CCC on Ni-terminated δ-Ni2Si(100), indexed with b < a < c was studied in rev-vdW-DF2 (remark: this method missed its lab check), where its reaction energy of formation from gaseous CH4 and gaseous H2 equals 6.29 eV.
CH3C(C)O adsorbed on Ru(0001) was studied in RPBE//rev-vdW-DF2 (remark: the same calculation in rev-vdW-DF2 missed its lab check), where its energy of formation from CH4(g), H2O(g) and H2(g) equals 3.88 eV.
Within RPBE//rev-vdW-DF2, SiH2Br adsorbed on Si-terminated tetragonal MoSi2(112) (remark: the same calculation in rev-vdW-DF2 missed its lab check; some starts fell apart, so it may be short-lived) is found to have an energy of formation from SiH4(g), HBr(g) and H2(g) of -1.17 eV.
adsorbed Nb(CH3)Cl2 on Si-terminated NbSi2(10-12) was studied in optB88-vdW//rev-vdW-DF2 (remark: the same calculation in rev-vdW-DF2 missed its lab check; the surface itself rearranges), where its formation energy relative to Nb(s), CH4(g), HCl(g) and H2(g) equals -2.96 eV.